Simulation summary

At the DFT-r2SCAN level, Sc2In2AlN5 (space group R3m) (at 4 GPa) shows a ΔV/V of -1.808 %.

According to DFT-r2SCAN, Ruddlesden–Popper K2SrTa2O7 (at 9 GPa) has a ΔV/V of -6.602 %.

At the DFT-r2SCAN level, In3AlAs2Sb2 (space group P3m1) (at 2 GPa) shows a ΔV/V of -3.527 %.

According to DFT-r2SCAN, ordered Zr0.25Ti0.75S2 (space group R-3m) (at 3 GPa) has a ΔV/V of -5.121 %.

According to DFT-r2SCAN, GaAlB2N4 (space group R3m) (at 10 GPa) has a ΔV/V of -3.583 %.

At the DFT-HSE06 level, Mg5CdZn2O8 (space group P4/mmm) (at 2.5 GPa) shows a ΔV/V of -1.471 %.

According to DFT-r2SCAN, ScCu2GaO4 (space group P-3m1) (at 4 GPa) has a ΔV/V of -2.521 %.

According to r2SCAN+D3(BJ), GaCl2Br (space group C2/m) (at 6 GPa) has a ΔV/V of -22.96 %.

According to DFT-r2SCAN, AlB4P3As2 (space group R3m) (at 6 GPa) has a ΔV/V of -4.127 %.

According to DFT-HSE06, MgLa2GeO6 (space group R-3) (at 10 GPa) has a ΔV/V of -5.192 %.

According to HSE06+D3, PbBrI (space group R-3m) (at 2 GPa) has a ΔV/V of -11.51 %.

According to DFT-r2SCAN, ordered Ga0.5Al0.5N (space group P-4m2) (at 2.5 GPa) has a ΔV/V of -1.191 %.

At the DFT-r2SCAN level, Ca2Au2PSb (space group P3m1) (at 2 GPa) shows a ΔV/V of -3.397 %.

At the r2SCAN+D3(BJ) level, Sn3Se4Te2 (space group P3m1) (at 2 GPa) shows a ΔV/V of -5.894 %.

According to DFT-r2SCAN, Si5CGe4 (space group I-4m2) (at 3 GPa) has a ΔV/V of -2.872 %.

At the HSE06+D3 level, Hf2SnS6 (space group P-3m1) (at 0.5 GPa) shows a ΔV/V of -2.159 %.